Calculated properties

According to LAK, WAs (I41md, no. 109) has a density of states within about 0.2 eV of the Fermi level of 0.539 states/eV per atom and a mean Fermi velocity of 4.638 10⁵ m/s.

At the PBEsol level, Ba2Cu2PSb (P-6m2, no. 187) ((0001)-plane biaxial strain: +3%, cell clamped out of plane) (remark: doubtful) shows a density of states within about 0.2 eV of the Fermi level of 0.180 states/eV per atom.

At the PBE level, InAlAsSb (Pmm2, no. 25) (at 2 gigapascals) shows a density of states within about 0.2 eV of the Fermi level of 0.382 states/eV per atom.

According to r2SCAN, ZrReS4 (P-6m2, no. 187) has a density of states within about 0.2 eV of the Fermi level of 0.498 states/eV per atom, a spin polarisation near the Fermi level of 34.58 % and a largest spin moment on one atom of 0.104 μB.

According to rSCAN, V2SSe2 (P-3m1, no. 164) (at 3 gigapascals) has a density of states within about 0.2 eV of the Fermi level of 0.570 states/eV per atom, a spin polarisation near the Fermi level of -31.86 % and a largest spin moment on one atom of 1.694 μB.

According to PBEsol, GeTi2SnS6 (P4/mmm, no. 123) has a density of states within about 0.2 eV of the Fermi level of 0.346 states/eV per atom.

At the PBE level, Re2S3Te (P3m1) shows a density of states within about 0.2 eV of the Fermi level of 0.692 states/eV per atom, a spin polarisation near the Fermi level of 20.80 % and a largest spin moment on one atom of 0.441 μB.

At the LDA level, ZrPd4AuZn2 (R-3m, no. 166) (at 5 gigapascals) shows a density of states within about 0.2 eV of the Fermi level of 0.550 states/eV per atom.

According to LAK, MoNbSe4 (P-6m2, no. 187) has a density of states within about 0.2 eV of the Fermi level of 0.435 states/eV per atom.

At the PBEsol level, Sr2NbTiO6 (P4/mmm, no. 123) shows a density of states within about 0.2 eV of the Fermi level of 0.197 states/eV per atom.

At the r2SCAN level, PdPtNi2 (Pmm2) shows a density of states within about 0.2 eV of the Fermi level of 1.269 states/eV per atom, a mean Fermi velocity of 2.581 10⁵ m/s, a spin polarisation near the Fermi level of -79.44 % and a largest spin moment on one atom of 0.910 μB.

At the PBEsol level, Se (Pmma, no. 51) (biaxially strained by +1.2% in the (100) plane) shows a density of states within about 0.2 eV of the Fermi level of 0.480 states/eV per atom, an energy relative to the unstrained cell of 1.510 meV/atom and a mean in-plane stress, positive in tension of 1.217 GPa.